DFT results

PET-OMat-S (machine-learned potential) gives Hf10In6N [P-31m] a bulk modulus B of 101 GPa.
Experiment gives unstrained Mn3Si (D0_3, Fm-3m) an ordered moment of 1.72 μB (for Mn, 4.2 K, C site). LDA predicts that Heusler-type Mn3Si (under biaxial strain of +0.5% in the (001) plane) has a DOS within ~0.2 eV of EF of 1.233 states/eV per atom, a mean Fermi speed of 1.688 10⁵ m/s, a spin polarisation of the electronic states near the Fermi level of 52.26 % and a largest atomic spin magnetic moment of 1.787 μB.
optB88-vdW predicts that Bi3Se3O2 [I4/mmm] has a theoretical band gap of 0.37 eV.
PBEsol+DMFT gives Ti2MoAl [P4/mmm] a highest long-lived on-site d-electron moment in the paramagnetic (PM) phase of 0.082 μB, a highest instantaneous on-site magnetic moment of the d electrons of 1.728 μB and a quasiparticle mass renormalisation of 1.129.